DFT results

| compound | symmetry | case | functional | remark | dissolution energy of Au from bulk Au (Ru-rich) [eV] | dissolution energy of Au from bulk Au (Al-rich) [eV] |
|---|---|---|---|---|---|---|
| AlRu | No. 221 | Au_Ru, rich limits set by the pure elements or spontaneous vacancies, ignoring other compounds | DFT (r2SCAN) | not checked against measurements | -0.23 | -1.65 |